Simulation summary

According to r2SCAN+rVV10, one Pd atom on free-standing monolayer 1H-MoS2 with Re in place of one Mo (at the transition state for passing through) has a shortest Pd-Mo distance of 2.56 Å and a deformation energy of the sheet of 6.65 eV.